First-principles data

compound; system; theory; remark; enthalpy of reaction at 298 K [eV]
reaction MoH2Cp2(g) → Mo(s) + 5 C2H2(g) + H2(g); -; ωB97M(2) with measured sublimation enthalpies; the same calculation in ωB97M-V missed its lab check; 9.62
reaction Ru(Me-amd)2(CO)2(g) + 2/5 (CH3)3CNH2(g) → Ru(s) + 16/5 CH3NHCHCH2(g) + 2 CO(g) + 3/5 N2(g); Me-amd: N,N'-dimethylacetamidinate; ωB97M-V with measured sublimation enthalpies; this method missed its lab check; 2.31
reaction RhCl(PF3)2(g) + 1/3 Al(CH3)3(g) → Rh(s) + 1/3 AlCl3(g) + 2 PF3(g) + 1/2 C2H6(g); -; CCSD(T) with measured sublimation enthalpies; -; -1.60
the reaction Ir(acac)3(g) + AlI3(g) + 21/2 H2(g) → IrAl(s) + 15/2 C2H4(g) + 3/2 I2(g) + 6 H2O(g); acac: acetylacetonate; ωB97M(2) with measured sublimation enthalpies and rev-vdW-DF2's formation energy of the solid; the same calculation in ωB97M-V missed its lab check; 2.19
the reaction Ir(EtCp)(cod)(g) + 9/2 CH3CH2OH(g) → Ir(s) + 9/2 CH3CHO(g) + 15/2 C2H4(g); cod: 1,5-cyclooctadiene; ωB97M(2) with measured sublimation enthalpies; the same calculation in ωB97M-V missed its lab check; 6.78
the reaction MoCl4(g) + Si3H8(g) → MoSi2(s) + SiCl4(g) + 4 H2(g); -; ωB97M(2) with measured sublimation enthalpies and rev-vdW-DF2's formation energy of the solid; the same calculation in ωB97M-V missed its lab check; -5.62
reaction 3 Al(N(CH3)2)3(g) + Ni(CH2CHCH2)Cp(g) → NiAl3(s) + 17/5 CpH(g) + 9 HCN(g) + 173/10 H2(g); -; ωB97M(2) with measured sublimation enthalpies and rev-vdW-DF2's formation energy of the solid; the same calculation in ωB97M-V missed its lab check; 19.79
reaction Ti(CH3CH(CH3)O)4(g) + 3 AlH3(N(CH3)3)(g) → Al3Ti(s) + 3 N(CH3)3(g) + 4 CH3C(CH3)O(g) + 13/2 H2(g); -; ωB97M(2) with measured sublimation enthalpies and rev-vdW-DF2's formation energy of the solid; the same calculation in ωB97M-V missed its lab check; 5.36